Cu₂O₂S [I4̄] was studied in DD-r2SCANH with spin-orbit coupling, where its DD-r2SCANH minimum direct gap minus fundamental gap equals 0.00 eV.
INbO₂ [Ama2] was studied in DD-r2SCANH with spin-orbit coupling, where its DD-r2SCANH minimum direct gap minus fundamental gap equals 0.23 eV.
Ag₃Br₄Cu [P4̄3m] was studied in DD-r2SCANH with spin-orbit coupling, where its DD-r2SCANH minimum direct gap minus fundamental gap equals 0.00 eV.
HoIO₄ [Pca2₁] was studied in DD-r2SCANH (remark: 4f levels left out), where its DD-r2SCANH minimum direct gap minus fundamental gap equals 0.18 eV.
InRbS₆Si₂ [I4/mcm] was studied in DD-r2SCANH with spin-orbit coupling, where its DD-r2SCANH minimum direct gap minus fundamental gap equals 0.05 eV.
Within DD-r2SCANH with spin-orbit coupling, TlBa2NbO6 [Fm-3m] is found to have a DD-r2SCANH minimum direct gap minus fundamental gap of 0.30 eV.
Within DD-r2SCANH with spin-orbit coupling, Ba2TiSnO6 [Fm-3m] is found to have a DD-r2SCANH minimum direct gap minus fundamental gap of 0.06 eV.
O₆Pb₂TiZr [I4mm] was studied in DD-r2SCANH with spin-orbit coupling, where its DD-r2SCANH minimum direct gap minus fundamental gap equals 0.54 eV.
Within DD-r2SCANH with spin-orbit coupling, InGaO3 [R3m] is found to have a DD-r2SCANH minimum direct gap minus fundamental gap of 0.20 eV.
Al₂HgS₄ [Fd3̄m] was studied in DD-r2SCANH with spin-orbit coupling, where its DD-r2SCANH minimum direct gap minus fundamental gap equals 0.00 eV.
Within DD-r2SCANH with spin-orbit coupling, AsCsKS₃Tl [P1] is found to have a DD-r2SCANH minimum direct gap minus fundamental gap of 0.09 eV.
Within DD-r2SCANH with spin-orbit coupling, Cs2MgI4 [I4/mmm] is found to have a DD-r2SCANH minimum direct gap minus fundamental gap of 0.14 eV.
Within DD-r2SCANH with spin-orbit coupling, Br₂Cl₄K₂Te [I4/m] is found to have a DD-r2SCANH minimum direct gap minus fundamental gap of 0.41 eV.
Within DD-r2SCANH with spin-orbit coupling, S₄SiSr₂ [P2₁] is found to have a DD-r2SCANH minimum direct gap minus fundamental gap of 0.19 eV.
Within DD-r2SCANH with spin-orbit coupling, AgO₃Ta [R3̄c] is found to have a DD-r2SCANH minimum direct gap minus fundamental gap of 0.02 eV.
Within DD-r2SCANH with spin-orbit coupling, AsBiO₄ [Pmn2₁] is found to have a DD-r2SCANH minimum direct gap minus fundamental gap of 0.15 eV.